1. CsInP (space group C2/m, #12): r2SCAN+rVV10 calculated minimum direct band gap 1.41 eV
2. Na3Tm3ZrS8 (space group R-3m, #166): HSE06 (remark: 4f levels left out) calculated minimum direct band gap 2.75 eV
3. KNpVBr6 (space group P-31c, #163): r2SCAN+U calculated minimum direct band gap 2.69 eV, calculated energy gap including spin-orbit interaction 2.74 eV
4. CrZrO4 (space group P2/c, #13): HSE06 calculated minimum direct band gap 2.31 eV
5. Mg(ClO3)2·6H2O (space group P21/c, #14): HSE06 calculated minimum direct band gap 7.48 eV, calculated energy gap including spin-orbit interaction 7.48 eV
6. RbGdBeTe3 (space group Cmcm, #63): HSE06 calculated minimum direct band gap 2.11 eV, calculated energy gap including spin-orbit interaction 1.77 eV
7. Ra2LaCu2CoO7 (space group Pmmm, #47): HSE06 calculated minimum direct band gap 1.62 eV, calculated energy gap including spin-orbit interaction 1.60 eV
8. Cs4Nb3Si4O17 (space group C2/m, #12): r2SCAN calculated minimum direct band gap 0.40 eV